First-principles data

C17H17BrO3 (P-1) / r²SCAN+rVV10 / valence-band separation Ev1 − Ev2 0.07 eV
BaPtN (P42/mmc) / r2SCAN meta-GGA / average volume per atom 21.0 Å^3/atom
PdAu3 (I4/mmm) / r2SCAN meta-GGA / absorptive part ε2 of the interband dielectric function averaged from 800 to 2500 nm 14
NdCu4Au (F-43m) / r2SCAN meta-GGA / unscreened Drude ħω_p 3.28 eV / energy of the lowest-lying plasmon 10.99 eV / fraction of incident sunlight absorbed by an opaque specimen 40 % / T_lum (film thickness 10 nm) 21 % / absorptive part ε2 of the interband dielectric function averaged from 800 to 2500 nm 41
CeNi3In6 (Pmmn) / r2SCAN meta-GGA / magnetic moment 0.00 μB per atom
Mg2IrIn (P4/mmm) / r2SCAN meta-GGA / real part of the dielectric function at 633 nm -12 / imaginary part of the relative permittivity at 633 nm 20
SrCoRhP2 (I-4m2) / r2SCAN meta-GGA / dNN(Co–P) 2.28 Å / dNN(Rh–P) 2.28 Å / dNN(Sr–P) 3.26 Å
Tl3SmSc2Te6 (C2/m) / r²SCAN+rVV10 (remark: 4f levels left out) / distance to the convex hull 8 meV atom⁻¹ / mass per unit volume 6.91 g/cm^3 / formation energy E_f calculated with spin–orbit coupling (SOC) -1.093 eV/atom
Pb3Pa2Se8 (C2/m) / r²SCAN+rVV10 / E_form -1.04 eV/atom
BaZn2H6 (C2/m) / r2SCAN meta-GGA / electron effective mass for density of states calculations 0.41 m0 / electron effective density of states (Nc) at 300 K 6.7e+18 cm^-3 / energy distance from the lowest conduction band to the next 1.57 eV / hole effective mass 0.80 m0 / density of states effective mass of holes 1.6 m0 / effective valence band density of states (300 K) 5.1e+19 cm^-3
CdNiF6 (R-3) / r²SCAN+U / dNN(Ni–F) 1.78 Å / dNN(Cd–F) 2.23 Å
C20H19N (P-1) / HSE06 hybrid DFT / calculated minimum direct band gap 4.01 eV / calculated Eg (with SOC) 3.99 eV
La3Au2Si4 (C2/m) / r2SCAN meta-GGA / elastic constant C46 -6.0 GPa
AgFeCr4Se8 (F-43m) / HSE06 hybrid DFT / calculated minimum direct band gap 1.33 eV
CaZn2IrO6 (C2/c) / r2SCAN meta-GGA / magnitude of e²qQ/h at the Zn site 10.8 MHz / position of the highest-frequency peak in the zinc NQR spectrum 2.99 MHz
Ti4Ir5Al (P4/mmm) / r2SCAN meta-GGA / ωp 4.92 eV / root-mean-square Fermi velocity 3.57 ×10⁵ m/s / λ × ρ0 7.97 ×10⁻¹⁶ Ω m² / ħω_p,min 1.57 eV / maximum Drude plasma frequency 5.92 eV / resistivity scaling figure of merit ρλ for the best axis 5.63 ×10⁻¹⁶ Ω m²